Simulation summary

Na/GaN (0001)
functional: r2SCAN with HSE06 band edges
remark: this method failed its lab check
electron barrier: 0.39 eV
hole barrier: 2.76 eV

VSe2/Sb2Te3 monolayer
functional: r2SCAN+rVV10 with HSE06 band edges
remark: this method failed a lab check: a barrier's change between two contacts, against spectra
electron barrier: 0.424 eV
hole barrier: 0.31 eV